r²SCAN predicts that YPt2Sn in P21/m has a width of the hyperbolic frequency range of 0.00 eV and a mean imaginary part of the interband dielectric function from 800 to 2500 nm of 38.

r²SCAN gives La2PdSn6 in Amm2 a width of the hyperbolic frequency range of 0.00 eV and a mean imaginary part of the interband dielectric function from 800 to 2500 nm of 40.

r²SCAN+rVV10 gives SrLa2Se3 in P-3m1 a width of the hyperbolic frequency range of 0.51 eV and a mean imaginary part of the interband dielectric function from 800 to 2500 nm of 11.

r²SCAN gives Mg2Pd3Sn in Cmmm a width of the hyperbolic frequency range of 0.00 eV and a mean imaginary part of the interband dielectric function from 800 to 2500 nm of 25.

r²SCAN gives In15Bi in P-6m2 a width of the hyperbolic frequency range of 0.00 eV and a mean imaginary part of the interband dielectric function from 800 to 2500 nm of 83.

r²SCAN gives La3RhAg in Cmcm a width of the hyperbolic frequency range of 0.00 eV and a mean imaginary part of the interband dielectric function from 800 to 2500 nm of 41.

r²SCAN predicts that Au2BiP2 in Cmcm has a width of the hyperbolic frequency range of 0.00 eV and a mean imaginary part of the interband dielectric function from 800 to 2500 nm of 32.

r²SCAN gives Ta4AlSiC2 in P-6m2 a width of the hyperbolic frequency range of 0.15 eV and a mean imaginary part of the interband dielectric function from 800 to 2500 nm of 33.